We ran PW91 on Ag3VO4 (space group C2/c) and found that its formation energy is -1.2 eV/atom.